DFT results

formula, space group, case, theory, atomic volume [Å³ per atom]
C7H5BrO2, P21, -, r²SCAN+D3(BJ), 10.8
monoclinic BaSr₂S₃, C2/c, -, PBEsol+SOC, 28.3
trigonal SnHgS₂, P3m1, -, r2SCAN meta-GGA, 28.0
monoclinic Y₃Te₂S₂, C2/m, -, PET-MAD-S 1.6 (machine-learned potential), 30.1
Al5N2PAs2, R3m, R3m order with 10% unlike pairs, GGA-PBEsol, 17.0
trigonal InGa₅P₂Sb₄, P3m1, under biaxial strain of -1.5% in the (0001) plane, r2SCAN meta-GGA, 26.2
orthorhombic Mn₃Al₂Si, Cmmm, -, GGA-PBEsol, 12.1
K3NaNb4O12, Im-3m, -3.6% biaxial strain in the (111) plane, GGA-PBEsol, 12.1
NpAsTe, P4/nmm, +2% uniaxial strain along [001], GGA-PBEsol, 24.0
monoclinic NiAl₂S₄, C2/m, -, AM05, 15.9
monoclinic PbSi₇C₂, Cm, -, PET-OMat-S (machine-learned potential), 17.6
LiAcFeH6, P3m1, -, r2SCAN meta-GGA, 9.9